Computed values

Within LDA, the (311) facet of antifluorite Mg$_2$Si (11.4 Å film) (remark: doubtful: it includes the strain energy of another functional's geometry) is found to have a surface energy of 1.26 J/m2.
Within GAM, the (11-20) surface of LuTlS2 in R-3m (5.8 Å film) (remark: doubtful: it includes the strain energy of another functional's geometry) is found to have a surface energy of 0.65 J/m2.
As measured, ZnTe (F-43m) has a surface energy of 0.56 J/m² ((110) face, fracture energy, fracture experiments). Within PBEsol+D3(BJ), the (010) facet of ZnTe in #59 (6.6 Å film) (remark: doubtful: it includes the strain energy of another functional's geometry) is found to have a surface energy of 0.39 J/m2.
Within optPBE-vdW, the (100) facet of ordered Cd$_{0.5}$Zn$_{0.5}$O in #33 (14.7 Å film) (remark: doubtful: it includes the strain energy of another functional's geometry) is found to have a surface energy of 0.99 J/m2.
Within PBEsol, the (100) facet of BaVN$_3$ in #63 (6.4 Å film) (remark: doubtful: the cells may differ in a second way, such as a distortion that only some of them made, so their differences needn't come from the stated change) is found to have a surface energy of 1.38 J/m2.
The (11$\bar{2}$0) facet of Na$_2$ZrTeO$_6$ in #148 (11.1 Å film) was studied in r²SCAN, where its surface energy equals 1.41 J/m2.
The (10$\bar{1}$0) facet of FeCoSi in #189 (5.1 Å film) was studied in HISS (remark: doubtful: it includes the strain energy of another functional's geometry), where its surface energy equals 2.13 J/m2.
The (10$\bar{1}$0) facet of AuCuSn$_2$ in #164 (11.0 Å film) was studied in HSE06 (remark: doubtful: it includes the strain energy of another functional's geometry), where its surface energy equals 0.73 J/m2.